{"compound": "CoPt₂TiGe₂", "space_group": "P6̄m2", "system": "at 9 GPa", "method": "PBEsol", "magnetic moment per atom [μB per atom]": 0.11}
{"compound": "Fe4IrPd3", "space_group": "P4/mmm", "method": "r²SCAN", "magnetic moment per atom [μB per atom]": 1.81}